Within r²SCAN-D4//ωB97X-D3(BJ), gaseous MoF3Cl3 (name: trichlorotrifluoromolybdenum) (remark: not checked against measurements) is found to have a vertical ionization energy of 11.26 eV, an adiabatic ionization energy of 10.59 eV, a vertical electron affinity of 3.90 eV, an adiabatic electron affinity of 4.28 eV and an anion vertical detachment energy of 4.35 eV. An O atom (bonded to 1 In, 1 Ga and 1 Zn; 2.98 Å from the defect) at an O vacancy holding two H (charge +2; as one H on metal and a hydroxyl; the missing O was bonded to 3 In; nearest metals In at 1.8 Å, In at 2.5 Å, In at 2.7 Å, Zn at 3.3 Å and In at 3.5 Å) in amorphous oxide with a metal composition of In:Ga:Zn = 3:1:1 was studied in LAK on r²SCAN geometries (remark: such values missed their lab check; a learned potential made the glass), where its quadrupole coupling C_Q of ¹⁷O equals 2.94 MHz.